Task: estimate the PBE result for RbKDy2S4 (space group C2/m).
Answer: min. K–1NN distance 3.260 Å and maximum first-shell K–neighbour separation r_max 3.283 Å

Q: What does r2SCAN give for KSbS2 (space group C2/c)?
A: The min. K–1NN distance is 3.226 Å and the maximum first-shell K–neighbour separation r_max is 3.231 Å.